First-principles data

Tb3WB7 (terbium tungsten boride) (Cmcm) was studied in r2SCAN meta-GGA, where its mean Bader basin volume (Tb) equals 15.2 Å³, its mean Bader basin volume (W) equals 13.8 Å³ and its mean Bader basin volume (B) equals 10.5 Å³.